DFT results

crystal  space group  functional  E$_f$ [eV atom⁻¹]
Au$_5$Al$_3$  P4/mmm, #123  r2SCAN  -0.31